DFT results

* Al<sub>3</sub>Ta (space group I4/mmm, tetragonal), D0₂₂-type, [110] shear on (001), only the resolved shear stress nonzero: DFT (r2SCAN) (remark: past the first instability in r2SCAN) minimum Ta–Al distance at maximum stress among atoms that are neighbors in the unstrained crystal 2.7 angstrom, length of the longest original Ta–Al bond at the stress maximum 3.23 angstrom, shortest Al–Al bond length at peak stress among bonds present in the unstrained crystal 2.64 angstrom, length of the longest original Al–Al bond at the stress maximum 3.20 angstrom